- a-SiO2 surface at a coverage of 4.1 OH/nm², band of the antisymmetric deformation of CH3 bonded to O (4 modes per cell) at the reacting site after the step O-H* + O-Hf(OMe)3* → (O)2Hf(OMe)2* + MeOH (earlier: Hf(OMe)4 monomer binds at O-H and loses OMe as MeOH), 1.5 nm² supercell: r2SCAN+rVV10 (remark: such values missed their lab check in r2SCAN+rVV10; one small patch, and a learned potential made the glass; the product may have lower forms) harmonic wavenumber (intensity-weighted mean) 1491 cm-1, harmonic wavenumber with D in place of H 1075 cm-1